AlBe3Pd2Rh2 [P4/mmm, tetragonal] by DFT (r2SCAN) => mean atomic volume 11.6 A^3/atom
Cs2NaInF6 [Fm-3m] by DFT (r2SCAN) (remark: without LO-TO splitting) => ω_max(Γ) 479 1/cm
AgPd3H [Pm-3m, cubic] by DFT (r2SCAN) => enthalpy of formation -0.08 eV per atom
Re2TlNaO8 [P-3m1, trigonal] by r2SCAN+rVV10 => enthalpy of formation -1.79 eV per atom
AgGaSeS [I212121] by hybrid DFT (HSE06) => net magnetization 0.00 μB/atom
Mo2NaS4 [Pnnm, orthorhombic] by DFT (r2SCAN) => enthalpy of formation -0.94 eV per atom
Al2BaTeI6 [P1, triclinic] by r2SCAN+rVV10 => enthalpy of formation -1.10 eV per atom
KICl4 (potassium tetrachloroiodate) [P4/mcc, tetragonal] by DFT (r2SCAN) => net magnetization 0.00 μB/atom
Cs2Sb2B2O7 [P-3m1] by r2SCAN+rVV10 => net magnetization 0.00 μB/atom
Ti2NH [P21/m, monoclinic] by DFT (PBEsol) => enthalpy of formation -1.30 eV per atom
AlPd2Ti2 [I4/mmm, tetragonal] by DFT (PBEsol) => electron-phonon-coupling-weighted log-average phonon energy 14.1 meV, intrinsic London penetration depth 50 nm, coherence length ξ of the defect-free superconductor 1899 nm, λ⟨ω²⟩ 137 meV²
Tl2PtBr4 [Cmmm] by rev-vdW-DF2 => mean atomic volume 33.1 A^3/atom
W2PbBaO8 [I-4, tetragonal] by r2SCAN, from the elastic constants => polycrystalline P-wave velocity V_P 3.62 km s⁻¹, v_t (polycrystal) 1.67 km s⁻¹, Debye temperature θ_D calculated from elastic constants 221 K
TaLi4As3 [Ibca, orthorhombic] by DFT (r2SCAN) => crystal density 4.42 g/cm3, formation energy with respect to competing phases 107 meV per atom, cohesive energy 3.53 eV per atom
NiLi2F6 [P-31m, trigonal] by r2SCAN+U => modulus of elasticity in shear 42 GPa, elastic modulus 104 GPa
SrGaAl [Pnma] by r2SCAN, for the best-conducting or the mean polarisation => lowest plasmon energy for the electric field along the most conductive direction or averaged over directions 12.29 eV
Pd6La2B [P4/mmm, tetragonal] by DFT (r2SCAN) => mean atomic volume 17.6 A^3/atom
AlAgC2O6 [R-3, rhombohedral], temperature: 300 by Boltzmann equation in PET-MAD, on a structure that the potential relaxed and DFT didn't => isotropic average of the lattice thermal conductivity κ_l at 300 K from MLP-based BTE calculations 4.66 W/(m·K), largest principal value of the lattice thermal conductivity tensor at 300 K (machine learning interatomic potential, phonon BTE) 5.89 W/(m·K), Boltzmann-transport lattice thermal conductivity κ_l along the poorest-conducting direction at 300 K from a machine-learned force field 2.20 W/(m·K), highest-to-lowest directional ratio of lattice thermal conductivity κ_l at 300 K obtained by solving the BTE with a machine learning potential (MLP) 2.68, average isotopically pure lattice thermal conductivity at 300 K (BTE, machine-learning potential) 4.69 W/(m·K), MLIP-predicted mean relative line width of the phonon modes at 300 K from the Peierls-Boltzmann equation 1.8 %
Mg3Sb [I4/mmm] by DFT (r2SCAN) => crystal density 3.57 g/cm3, formation energy with respect to competing phases 154 meV per atom, electronic DOS g(E_F) 0.35 per eV per atom
TcRe3 [Pm-3m, cubic] by DFT (r2SCAN) => mean atomic volume 14.6 A^3/atom
HfBaN2 [P4/nmm, tetragonal], temperature: 300 by Boltzmann equation in PET-MAD, on a structure that the potential relaxed and DFT didn't => coherence fraction κ_C/κ_L at 300 K (MLIP, BTE) 2 %, fractional four-phonon scattering rate Γ_4/Γ_tot of heat-carrying phonons at 300 K from the Boltzmann transport equation (BTE) using an ML interatomic potential 15 %, phonon mean-free-path at a normalised accumulated thermal conductivity of 0.5 at 300 K (Peierls–Boltzmann equation, ML interatomic potential) 19.5 nm
AlZrSc [P63/mmc, hexagonal] by DFT (r2SCAN) => enthalpy of formation -0.35 eV per atom
Rb2PdPt2Te4 [Fmmm] by r2SCAN+rVV10 => m_h* along the heaviest direction 3.83 m0, energy separation to the next band at the valence band maximum 0.83 eV, closest approach in energy of the next band to the lowest conduction band in the vicinity of the CBM 0.56 eV, closest approach in energy of the top valence band to the next lower band around the VBM 0.61 eV, larger of the average electron and hole effective masses 0.57 m0
gamma-copper(I) iodide by hybrid DFT (HSE06) => computed E_g 2.72 eV; vs observed: band gap = 3.1 eV (approximate value)